Crystal	System	Method	Remark	Mean Br-Al bond length for added Br bonded to 1 Al [Å]
bromine-exchanged hydroxylated α-Al<sub>2</sub>O<sub>3</sub>(0001) (15.3 bridging OH nm⁻², 10.2 nm⁻² of them replaced by Br)	1.37 nm² cell	r²SCAN+rVV10	a rebuilt layer, which a real surface needn't reach	2.268